r²SCAN+D3(BJ)-ATM run on Sr7CaRu4Ga4 (R3m) (remark: doubtful: it includes the strain energy of another functional's geometry) finished: E_f = -0.2 eV per atom
rMS-RPBEl run on PdPtSi2 (Pmn21) finished: E_f = -0.6 eV per atom
DFT (LDA) run on Ni3GeTe2 (P63/mmc), sheet, 1 layer finished: E_f = -0.2 eV per atom
PET-OMat-S (machine-learned potential) run on PtCu (I41/amd) finished: E_f = -0.1 eV per atom
DFT-PBEsol run on Pt2AuAg3 (P-3m1) finished: E_f = 0.0 eV per atom
PET-OMAD-S (machine-learned potential) run on Sc3PdPt2Sn3 (P-62m) finished: E_f = -1.0 eV per atom
AM05 run on Zn3In2Se6 (R3) (remark: doubtful: it includes the strain energy of another functional's geometry) finished: E_f = -0.6 eV per atom
DFT-PBEsol run on K4InBrCl4 (Cm) finished: E_f = -1.7 eV per atom
r²SCAN+rVV10 run on CoGe (Pnma) finished: E_f = -0.1 eV per atom
DFT-r2SCAN run on Co2Pt3Ni (P-3m1) finished: E_f = -0.1 eV per atom
DFT (LDA) run on Ba2InTe4 (P21/m) (remark: doubtful: it includes the strain energy of another functional's geometry) finished: E_f = -1.1 eV per atom
DFT-r2SCAN run on CaY2Ag6 (P6/mmm) finished: E_f = -0.3 eV per atom